Calculated properties

PBEsol ΔSCF on r2SCAN+rVV10 geometries predicts that a C atom (bonded to H, 2 C and Mg; one of 3 alike) of intact adsorbed MgCp2 on pristine monoclinic HfO2(-111) (coverage 0.76 per nm²) (remark: not checked against measurements; partly dissociated, with a bond stretched by over 18%) has a C 1s CLS (zero at C attached to H, 2 C and Mg in gas-phase Mg(Cp)2) of -0.71 eV. HSE06 ΔSCF on r2SCAN+rVV10 geometries predicts that a C atom (in a molecule with no bond to the surface; bonded to 3 H and N; one of 4 alike) of intact adsorbed W(NtBu)2(NMe2)2 on low-cristobalite SiO2 (101) facet terminated by single silanols at 4.9/nm² (coverage 0.61 per nm²) (remark: not checked against measurements) has a shift in C 1s binding energy relative to C bonded to 3 H and N in gaseous BTBMW of -0.01 eV.